Calculated properties

We ran PET-OMAD-S (machine-learned potential) on the Hg-Li compound Hg₃Li [P6₃/mmc] and found that its energy of formation is -0.27 eV per atom. Experimentally, it has a formation enthalpy of -113 kJ/mol.